Simulation summary

## Bi2 Pb2 Se5 (P$\bar{3}$m1), +2% isotropic strain within the (0001) plane
HSE06@PBE results
theoretical smallest direct gap: 0.729 eV

## Ga1 N6 Sc3 Y2 (Cm)
DFT-PBE results
density: 5.200 g/cm³
mean distance to the nearest neighbour: 2.225 Å
lattice constant a: 16.88 Å
lattice constant b: 3.255 Å
lattice constant c: 5.694 Å
β of the conventional cell: 107.8 °

## C1 Mo1 Si1 Ta1 (R3m), -0.8% isotropic strain within the (0001) plane
DFT-PBEsol results
volume: 13.2 Å³/atom

## Hf1 S2 Se2 Sn1, two-dimensional (2D) nanosheet, uniaxial ε = +1% along the shortest lattice translation
DFT (r2SCAN) results
remark: doubtful
ionization energy: 6.32 eV

## Cs2AgSbCl6 double perovskite (Fm-3m)
DFT-PBEsol results
static permittivity: 12.7

## Cd2Sn2S3Te (P3m1)
PET-OMat-S (machine-learned potential) results
bulk modulus: 33 GPa

## S3 Se1 Sn2 (Pm), +3% biaxial strain in (100), no Poisson relaxation
PBE+D3(BJ) results
remark: doubtful
hole mass (harmonic mean over directions): 0.514 m_e

## L10 PtZn, under 6 GPa
DFT-PBE results
theoretical band gap: 0.00 eV

## cadmium diiodide, two-dimensional (2D) nanosheet, biaxial strain ε$_{∥}$ = +3%
DFT (r2SCAN) results
ionization energy: 6.88 eV

## WTi3Si2Ta2 (Pm)
DFT-PBEsol results
energy of formation: -0.23 eV/atom

## Co1 Mn1 P1 (Pnma), -1.5% isotropic strain within the (001) plane
DFT-PBE results
density of states within about 0.4 eV of the Fermi level: 0.504 states/eV per atom
spin polarisation near the Fermi level: -18.30 %
largest spin moment on one atom: 2.665 μB
mean in-plane stress, positive in tension: -5.485 GPa

## Cr1 Mo1 Ni2 (P4/mmm), -1.2% isotropic strain within the (001) plane
PET-MAD-S 1.6 (machine-learned potential) results
energy relative to the unstrained cell: 4.754 meV/atom
mean in-plane stress, positive in tension: -5.441 GPa

## Br6 Pb1 Ti1 (R3)
DFT (LDA) results
remark: doubtful
mean electron mass: 4.33 m_e

## Al3 O6 Y1 (R3)
SCAN results
energy of formation: -3.48 eV/atom

## O4 Si1 Sn1 (P2)
PBEsol0 results
theoretical smallest direct gap: 5.155 eV

## Ba1 Hf2 O6 Sr1 (P4/mmm), +1% isotropic strain within the (100) plane
DFT-PBEsol results
theoretical band gap: 3.50 eV

## akimotoite (magnesium metasilicate)
MACE-MPA-0+D3(BJ) (machine-learned potential) results
energy relative to the C2/m structure: -141.5 meV/atom

## 4H-carborundum, [1$\bar{1}$00] axis strained by +2.4%, remaining dimensions unchanged
non-SCC DFTB (tight binding) results
energy relative to the unstrained cell: 7.871 meV/atom
uniaxial stress, positive in tension: 9.270 GPa

## Nb1 O6 Pb2 Zr1 (Fm$\bar{3}$m)
MACE-MPA-0 (machine-learned potential) results
bulk modulus: 157 GPa

## Mo5 N6 Ti1 (P$\bar{3}$m1)
WC results
density of states within about 0.4 eV of the Fermi level: 0.641 states/eV per atom

## CuBSe2 (P3m1)
DFT-PBE results
theoretical band gap: 0.00 eV

## O5 Sb1 Ta1 (I4mm), under 2 GPa
HSE06@PBE results
theoretical smallest direct gap: 3.954 eV

## rock-salt silver monochloride, uniaxial strain ∥ [110]: -1.5%
GFN1-xTB (tight binding) results
remark: doubtful
hole mass (harmonic mean over directions): 0.963 m_e

## elemental tantalum (Im$\bar{3}$m)
DFT-PBE results
density of states within about 0.2 eV of the Fermi level: 1.342 states/eV per atom
mean Fermi velocity: 5.920 10⁵ m/s
shear modulus (Hill average): 68.66 GPa
Young's modulus (Hill average): 184.4 GPa
elastic constant C11: 267.3 GPa
elastic constant C12: 159.7 GPa
measured: shear modulus 69 GPa (0 K), Young's modulus 186 GPa (bulk), C11 262 GPa (single crystal, 298 K), C12 158.16 GPa (bcc)